First-principles data

Calculations on LuMgPd (space group P-62m) with DFT-r2SCAN yield a width of the energy window where the principal components of Re ε differ in sign of 0.00 eV, a C* of 7, a lightness in CIE L*a*b* colour space of 83, an a* (CIE 1976 L*a*b*) of -2, a yellowness (b*) of 6 and a lowest principal plasma energy of 3.02 eV.